{"formula": "Er-Zr-Co compound ErZrCo2", "sg": "P4/mmm", "xc": "optB88-vdW+U+SOC", "DOS within ~0.2 eV of E_F [states/eV per atom]": 0.740, "largest atomic spin magnetic moment [Bohr magnetons]": 2.812, "highest atom-resolved orbital moment m_L in absolute value [Bohr magnetons]": 2.510}